DFT results

Measurements on Mg2SiO4 (olivine, Pnma) find a formation enthalpy of -2175.7 kJ/mol (298.15 K). At the PBE+D3 level, Mg$_{2}$SiO$_{4}$ (space group Pbam, orthorhombic) (remark: doubtful: it includes the strain energy of another functional's geometry) shows a heat of formation of -2.75 eV atom⁻¹.
According to GGA-PBE, CoRhAl$_{2}$ (space group Imm2, orthorhombic) has a heat of formation of -0.82 eV atom⁻¹.
At the MACE-MPA-0 (machine-learned potential) level, BaSrTi$_{2}$O$_{6}$ (space group Pmm2, orthorhombic) shows a heat of formation of -3.26 eV atom⁻¹.
At the PET-OMat-S (machine-learned potential) level, NaInSTe (space group I212121) (remark: doubtful: it relaxed to a cell whose proportions differ from the given one's by over 8%) shows a heat of formation of -0.73 eV atom⁻¹.
According to DFT-LDA, YV$_{2}$CoH$_{6}$ (space group Amm2, orthorhombic) has a heat of formation of -0.31 eV atom⁻¹.
According to LAK, YCdSn2 (space group Amm2) (remark: doubtful: it includes the strain energy of another functional's geometry) has a heat of formation of -0.14 eV atom⁻¹.
According to GGA-PBE, CdMnTe$_{2}$ (space group P$\bar{4}$m2, tetragonal) has a heat of formation of -0.31 eV atom⁻¹.
According to PET-OMat-S (machine-learned potential), CdZnSeTe (space group R3m, rhombohedral) has a heat of formation of -0.31 eV atom⁻¹.